Computed values

AlN2Y [No. 123] by PBEsol -> bulk elastic modulus 186 GPa
1T-SSeSn, -0.5% isotropic strain within the (0001) plane by PBE+D3(BJ) -> strain energy 0.518 meV atom⁻¹, mean in-plane stress σ∥ (positive = tensile) -0.664 GPa
anatase titanium dioxide, -2.4% isotropic strain within the (001) plane by PBE -> strain energy 11.00 meV atom⁻¹, mean in-plane stress σ∥ (positive = tensile) -6.098 GPa
osbornite (titanium nitride) by PBE -> electronic DOS in a window of about ±0.2 eV centered on the Fermi energy 0.424 states/eV per atom, mean Fermi speed 7.050 10⁵ m/s
N2TiW [No. 25] by vdW-DF-cx -> cell volume per atom 9.8 Å3/atom
AlGa [No. 164], +1.2% isotropic strain within the (0001) plane by PBE -> cell parameter a 2.954 Å, lattice constant c 14.29 Å, density 4.459 g/cm³, avg. NN distance rNN 2.891 Å, shortest Al–neighbor distance in the first coordination shell 2.856 Å, first-shell Al bond distance (max.) 2.954 Å
Ni2Pd [No. 71] by EAM (force field) -> cell volume per atom 12.4 Å3/atom
GaO3Sc [No. 161], (0001) plane strained biaxially by +2%, remaining dimensions unchanged by PBEsol -> strain energy 12.65 meV atom⁻¹, mean in-plane stress σ∥ (positive = tensile) 8.978 GPa